| Formula | System | Functional | Remark | A_iso(¹¹⁵In) [MHz] | ¹¹⁵In hyperfine coupling tensor principal component (smallest in magnitude) [MHz] | Principal value of A(¹¹⁵In) with the second-largest magnitude [MHz] | Principal ¹¹⁵In hyperfine coupling constant of greatest magnitude [MHz] |
|---|---|---|---|---|---|---|---|
| amorphous InGaZnO4 quenched at 270 K/ps | In atom (neighbours O at 2.15, 2.26, 2.30 and 2.31 Å; nearest metal Zn at 3.13 Å; 3.27 Å from the defect) with the most spin in its sphere at an O vacancy holding one H (charge 0; as H on metal; the missing O was bonded to 2 In and 1 Ga; nearest metals Ga at 1.7 Å, In at 2.3 Å, In at 3.3 Å, Ga at 3.5 Å and Zn at 3.7 Å) | LAK on r2SCAN geometries | not checked against measurements; a learned potential made the glass; the isotropic part lacks core polarization; this form is never the stable one in HSE06 | 7379 | 7286 | 7297 | 7555 |